When [Sr(NH3)(OH)(H2O)5]⁺(aq) (pentagonal bipyramid, spin multiplicity 1) is calculated with B3LYP-D4/C-PCM with 12 explicit outer waters, the mean coordination bond length ⟨Sr–NH3⟩ is 2.719 Å, the d_avg(Sr–OH) is 2.473 Å, the average Sr–OH₂ bond length is 2.652 Å, the number of solute–outer water hydrogen bonds with the solute as donor is 11 and the number of H-bonds accepted by the solute from the outer waters is 5.